Computed values

| Compound | Case | Method | Remark | Core-level Ru 3d5/2 binding energy (from the Fermi level, calibrated to one measured line) [eV] | Core-level Ru 3d5/2 binding-energy shift (relative to the substrate's own line) [eV] | Initial-state part of the Ru 3d5/2 shift (relative to the substrate's own line) [eV] | Final-state (screening) part of the Ru 3d5/2 shift (relative to the substrate's own line) [eV] |
|---|---|---|---|---|---|---|---|
| Ru(0001) slab with an ordered (2×2) overlayer of O adatoms in threefold hcp positions (¼ monolayer) | surface Ru atom (bonded to O and 9 Ru, and to O of the adsorbate; 1.1 Å below the adsorbate-free surface's top heavy atom; one of 2 alike) beside intact adsorbed hexafluoroacetylacetone (enol), coverage 0.99 × 10¹⁴ cm⁻² | r²SCAN ΔSCF on r²SCAN+rVV10 geometries | its lab check passed, but had no case like this | 280.22 | 0.22 | 0.26 | -0.04 |